Computed values

## orthorhombic Rh5GeSi2 (Pbam, orthorhombic)
r²SCAN results
interband ε2 (3 eV): 14
interband ε2 (5 eV): 8.4

## TiPd4Zn2Ga (P4/mmm)
r²SCAN results
interband ε2 (0.5 eV): 41
interband ε2 (0.75 eV): 33
interband ε2 (1 eV): 23
interband ε2 (1.25 eV): 20
interband ε2 (1.5 eV): 17
interband ε2 (2 eV): 23